DFT results

Task: estimate the PBE0-D3(BJ) result for gaseous AsH2(iPr).
Answer: permanent dipole moment 1.12 D, energy of the highest occupied molecular orbital -7.09 eV, theoretical frontier orbital energy gap 6.79 eV, ZPE 287.0 kJ mol⁻¹, S°_298 337 J/(mol K) and calculated harmonic wavenumber of the strongest IR absorption band 2184 cm-1

Q: What does HSE06 on r²SCAN geometries give for an O atom (neighbours Ga at 1.84 Å (which has 3 O), Zn at 1.97 Å (4 O), In at 2.07 Å (5 O); 2.83 Å from the defect) at an O vacancy (charge +1; the missing O was bonded to 1 In, 1 Ga and 1 Zn; nearest metals Ga at 1.6 Å, Zn at 2.4 Å, In at 3.3 Å, Zn at 3.3 Å and Zn at 3.4 Å) in low-density a-InGaZnO₄ model with ρ = 5.24 g·cm⁻³ (remark: a learned potential made the glass; this form is never the stable one in HSE06)?
A: The spin-up minus spin-down s-electron count in the atomic PAW sphere is 0.006 electrons and the α minus β p-electron population in the atom's PAW sphere is 0.060 electrons.